Calculated properties

formula	space group	functional	near-Fermi-level density of states (DOS, window half-width ≈ 0.2 eV) [states/eV per atom]	spin polarization near EF [%]	maximum local spin moment [μB]
Mn₆GaPdN₂	Fm3̄m, no. 225	DFT-LDA	1.103	1.65	0.275